compound  space group  method  shear modulus [GPa]  Young's modulus [GPa]  Poisson ratio  density [g/cm³]  hydrostatic bulk modulus [GPa]  universal anisotropy index  experiment
Cs2AsH  No. 63  r²SCAN+rVV10  3.8  10.2  0.35  3.54  11.1  0.81  -
Mg3GeN  No. 221  r2SCAN  49.5  125  0.26  3.48  87.3  1.1  -
Sr2CuGeSi2  Fmmm  r2SCAN  51.4  122  0.18  4.42  62.0  0.40  -
Y2Pd2In  No. 127  r2SCAN  35.6  94.5  0.33  7.63  92.0  0.25  -
Sc2NiIr3Si4  No. 115  r2SCAN  57.6  157  0.36  9.09  184  0.34  -
Ti9InGa2  P4/mmm  r2SCAN  62.4  158  0.26  5.63  110  1.1  -
TaRhTe4  No. 31  r²SCAN+rVV10  18.6  48.0  0.29  8.27  31.9  4.2  -
Rh3PdSn4  No. 6  r2SCAN  41.2  111  0.35  9.79  115  3.4  -
ScPd4Ga2Al  No. 166  r2SCAN  38.4  106  0.38  8.72  145  1.2  -
Y3Pd2Sn4  No. 12  r2SCAN  32.4  84.6  0.30  7.34  64.2  0.93  -
Al8C3N4  No. 166  r2SCAN  115  285  0.24  3.10  184  0.21  density 3.05 g/cm³
BaAgScS3  No. 62  r2SCAN  29.5  75.5  0.28  4.61  56.4  0.62  -
BaPd8As4  No. 87  r2SCAN  26.4  73.4  0.39  8.80  113  0.47  -
TaW4Mo4  No. 139  r2SCAN  136  353  0.29  15  286  0.12  -
HfZn2Ga2  No. 63  r2SCAN  70.7  175  0.24  9.30  110  0.28  -
Mg6Ag2Zn  No. 164  r2SCAN  24.0  62.8  0.31  4.12  54.3  4.9  -
BeS  No. 164  r²SCAN+rVV10  24.1  60.7  0.26  2.16  28.8  11  BeS (F-43m): bulk modulus 105 GPa; BeS (ZnS type, F-43m): density 2.36 g/cm³
ZrAl4C4  No. 164  r2SCAN  130  317  0.21  3.86  185  0.10  -
Sr3ZnN  Pm-3m  r²SCAN+rVV10  33.1  78.2  0.18  4.00  40.6  0.02  -
TiV3C2P2  No. 156  r2SCAN  157  382  0.22  5.23  225  0.38  -
Zr2Ti2N3  No. 12  r2SCAN  128  322  0.26  6.17  219  0.39  -
CoNi2Al3  No. 123  r2SCAN  99.1  251  0.26  6.11  177  1.0  -
Y3CoNi  No. 12  r2SCAN  22.7  60.0  0.32  5.58  55.8  0.62  -
Er7Au2Te2  No. 12  r2SCAN  37.2  94.0  0.27  10.2  66.6  0.11  -
pyroxene LiGe2VO6  -  r²SCAN+U  60.3  152  0.26  4.49  103  0.18  -
Ca2Fe2N3  No. 12  r2SCAN  55.7  144  0.29  4.20  114  0.68  -
BaSrAuIn  No. 38  r2SCAN  10.4  27.4  0.32  6.28  24.9  0.58  -
Cd5Te4Se  No. 156  r²SCAN+rVV10  13.2  35.9  0.36  5.74  44.1  0.29  -
LaScPt  No. 129  r2SCAN  13.1  37.1  0.42  8.42  78.7  2.7  -
LaMgAu4Al2  No. 166  r2SCAN  36.7  97.9  0.33  10.6  96.8  0.83  -
InGaBi2  No. 12  r²SCAN+rVV10  20.3  52.8  0.30  8.99  42.3  0.61  -
Y3InTe6  No. 36  r²SCAN+rVV10  21.8  56.1  0.29  5.78  44.3  0.43  -